Calculated properties

At the r2SCAN with HSE06 band edges level, the Mg<sub>In</sub> defect in tetragonal Ag<sub>2</sub>InBS<sub>4</sub> (space group No. 82) (at the allowed chemical potentials that minimize its formation energy) shows a defect formation energy with E<sub>F</sub> halfway between the VBM and CBM of 0.03 eV.
At the r2SCAN with HSE06 band edges level, the Vac<sub>Y</sub> defect in triclinic Y<sub>4</sub>Zr<sub>3</sub>O<sub>12</sub> (space group No. 2) (Wyckoff 2i, x = 0.3, y = 0.13, z = 0.61, growth conditions giving the defect its lowest formation energy) (remark: further charges may be stable) shows a defect formation energy with E<sub>F</sub> halfway between the VBM and CBM of 1.91 eV.